Calculated properties

Within PBE, a neutral tellurium vacancy defect (6-fold site) in a sheet of Sb2Te3 (under -2% of biaxial strain in its plane, 45-atom cell) is found to have a work function φ of 4.3 eV.